crystal, method, C-H separation at the saddle point for the dissociating bond [Å], H-O separation at the saddle point for the nascent bond [Å], "abs(ν_imag) at the TS, rigid slab [1/cm]", total net Bader charge of the adsorbed species in the TS geometry [e], ZPE difference between transition state and initial state [eV]
step from cyclo[CCH(O)CH2CH2CCHCH2CH]* and O* (initial state) to cyclo[CCH(O)CH2CH2CCHCHCH]* and OH* (final state) on the Rh(111) facet, rev-vdW-DF2, 1.40, 1.23, 1622, -1.26, -0.17